Simulation summary

We ran PBEsol+DMFT on a Ni-for-Cr substitution in hafnium chromium nitride HfCrN (P4/nmm) (1 in 8) and found that its largest lasting moment of a d shell in the paramagnet is 0.779 μB and its largest instantaneous moment of a d shell is 2.272 μB. We ran PBEsol+DMFT on the Co-Pd compound Co8Pd (I4/mmm) and found that its largest lasting moment of a d shell in the paramagnet is 0.864 μB and its largest instantaneous moment of a d shell is 1.647 μB.